Calculated properties

compound, space group, theory, density of states within about 0.4 eV of the Fermi energy [states/eV per atom]
Al2 Cu1 Ni1, "P4/mmm, No. 123", DFT (PBEsol), 0.234
trigonal iridium ditelluride, -, DFT (PBE), 0.540